Ag2Mo5 (I4/mmm, No. 139), point defect V_Ag[0], 35-atom cell, Ag-rich
functional: HSE
remark: doubtful: it includes the strain energy of another functional's geometry
E_form: 0.3 eV

AlGa4Y (Pmma, No. 51), point defect Al_Ga[0] (next to 1 Al, 8 Ga and 3 Y), 48-atom cell
functional: r²SCAN
DOS within ~0.4 eV of E_F: 0.341 states/eV per atom

tetragonal HfSrO3, point defect Mo_Sr, 1 in 8
functional: r²SCAN
unit cell dimension a: 5.728 Å
lattice parameter c: 8.233 Å
per-atom volume change ΔV/V_0: -1.232 %

La2Pd3AgGe4 (C222), Si substituting for Ge (site 1 of 3), 1 in 12
functional: r²SCAN
DOS within ~0.4 eV of E_F: 0.452 states/eV per atom

LiNbO3-type ZnSnO3 (R3c)
functional: HSE
bulk modulus B_0: 196 GPa

BiInMg14 (P-6m2, No. 187), point defect V_Mg[0] (next to 1 Bi, 1 In and 10 Mg), 48-atom cell
functional: vdW-DF-cx
remark: doubtful
DOS within ~0.4 eV of E_F: 0.412 states/eV per atom

AlTi2 (10-10) surface (P6_3/mmc, No. 194), 11.7 Å film
functional: GGA-PBEsol
work function: 3.9 eV

TaNa2RbSe4 (1 0 0) surface (I-42m, No. 121), 11.3 Å film
functional: r²SCAN
EA: 3.8 eV

Ag3Sc2Mg2 (10-11) surface (R-3m, No. 166), 8.1 Å film
functional: rev-vdW-DF2
remark: doubtful: it includes the strain energy of another functional's geometry
E_surf: 1.2 J/m^2

Au3Yb7 (P6_3mc, No. 186), point defect La_Yb (site 1 of 3), 1 in 28
functional: BEEF-vdW
remark: doubtful: it includes the strain energy of another functional's geometry
substitution energy E_sub: 0.5 eV

Mg3H4Si2O9 (P31m), sheet, 1 layer
functional: vdW-DF3-opt1
remark: doubtful
ionization potential: 4.6 eV

HgCu2SiSeTe3 (0 1 0) surface (Cm, No. 8), 4.3 Å film
functional: GGA-PBEsol
remark: doubtful: the cells may differ in a second way, such as a distortion that only some of them made, so their differences needn't come from the stated change
E_surf: 0.4 J/m^2

Al4N3P (Pm)
functional: GGA-PBEsol
formation energy per atom: -1.1 eV per atom

Pt3U (0001) surface (P6_3/mmc, No. 194), 7.4 Å film
functional: HISS
magnetic moment per atom: 0.4 Bohr magnetons per atom

CrN (1 0 0) surface (I4/m, No. 87), 11.2 Å film
functional: GGA-PBEsol
DOS within ~0.2 eV of E_F: 0.644 states/eV per atom
spin polarization around the Fermi energy: -2.43 %
largest on-site spin moment: 1.667 μB

ScSbS3 (P2_1/m, No. 11), atomically thin sheet, 2 layers
functional: rev-vdW-DF2
EA: 5.0 eV